otherwise H-passivated (110) surface of Si, band of the Si-Cl stretch of Cl bonded to Si (mixed with the motion of the slab's own bonds; one mode per cell) at the reacting site before the step Cl* + H* → HCl(g) (at two bonded surface atoms (Si-Cl and Ge-H)), 1.3 nm² surface cell by DFT-PBEsol (remark: not checked against measurements; rough, from few k-points) -> sum of the two in-plane components of the infrared intensity per cell 67 km/mol